Q: What does TPSS give for NbHf4C4 in I4/m (-1% isotropic strain within the (001) plane)?
A: The density of states within about 0.2 eV of the Fermi level is 0.451 states/eV per atom.

Task: estimate the r2SCAN+rVV10 result for NiMnP in P4/nmm.
Answer: density of states within about 0.2 eV of the Fermi level 0.707 states/eV per atom, spin polarisation near the Fermi level 5.13 % and largest spin moment on one atom 3.421 μB

Q: What does r2SCAN meta-GGA give for V3B4 in Immm?
A: The density of states within about 0.2 eV of the Fermi level is 0.386 states/eV per atom.

Task: estimate the BLYP result for VMn2 in Fd-3m.
Answer: density of states within about 0.2 eV of the Fermi level 1.885 states/eV per atom

Q: What does DFT-LDA give for TiMoS2Te2 in P-6m2?
A: The density of states within about 0.2 eV of the Fermi level is 0.780 states/eV per atom, the spin polarisation near the Fermi level is 10.92 % and the largest spin moment on one atom is 0.096 μB.

Q: What does WC give for SnCd4Se2Te3 in R-3m (remark: doubtful)?
A: The density of states within about 0.2 eV of the Fermi level is 0.263 states/eV per atom.

Task: estimate the HSE06 hybrid DFT result for PbInCa in P63/mmc (P = 2 GPa).
Answer: density of states within about 0.2 eV of the Fermi level 0.318 states/eV per atom

Q: What does HSE06 hybrid DFT give for SnTi3 in Pm-3m (applied [110]–[001] shear of +3.38%)?
A: The density of states within about 0.2 eV of the Fermi level is 0.844 states/eV per atom, the energy relative to the unstrained cell is 6.762 meV/atom and the shear stress is 3.539 GPa.

Task: estimate the r2SCAN+rVV10 result for Al2CuNi in Cmme.
Answer: density of states within about 0.2 eV of the Fermi level 0.292 states/eV per atom

Task: estimate the revTPSS result for Y2C electride in R-3m.
Answer: density of states within about 0.2 eV of the Fermi level 0.910 states/eV per atom and mean Fermi velocity 2.069 10⁵ m/s

Q: What does DFT (PBEsol) give for FeCo3Zn4 in P4/mmm (-3% biaxial strain in the (001) plane)?
A: The density of states within about 0.2 eV of the Fermi level is 1.279 states/eV per atom, the spin polarisation near the Fermi level is -73.58 %, the largest spin moment on one atom is 2.305 μB, the energy relative to the unstrained cell is 11.51 meV/atom and the mean in-plane stress, positive in tension is -5.683 GPa.

Q: What does WC give for NiCo3 in P-6m2 (P = 4 GPa)?
A: The density of states within about 0.2 eV of the Fermi level is 0.951 states/eV per atom, the mean Fermi velocity is 3.059 10⁵ m/s, the spin polarisation near the Fermi level is -66.48 %, the largest spin moment on one atom is 1.630 μB and the orbital moment of the most magnetic element is 0.077 μB.

Task: estimate the r2SCAN meta-GGA result for AuNi2Fe in R-3m (+1.5% isotropic strain within the (0001) plane).
Answer: density of states within about 0.2 eV of the Fermi level 0.802 states/eV per atom, mean Fermi velocity 3.848 10⁵ m/s, spin polarisation near the Fermi level -66.21 % and largest spin moment on one atom 3.134 μB

Q: What does rMS-RPBEl give for Co2HfP2 in P-3m1?
A: The density of states within about 0.2 eV of the Fermi level is 0.785 states/eV per atom.

Q: What does r2SCAN meta-GGA give for CoMoTi in Imm2 (fixed WMoCo cell)?
A: The density of states within about 0.2 eV of the Fermi level is 1.052 states/eV per atom, the mean Fermi velocity is 2.451 10⁵ m/s, the shear modulus (Hill average) is 55.82 GPa, the Young's modulus (Hill average) is 152.9 GPa, the Poisson's ratio (Hill average) is 0.369 and the longitudinal speed of sound in a polycrystal is 5.813 km/s.

Task: estimate the DFT (PBEsol) result for Ni7VGe2 in I4/mmm (P = 4 GPa).
Answer: density of states within about 0.2 eV of the Fermi level 0.434 states/eV per atom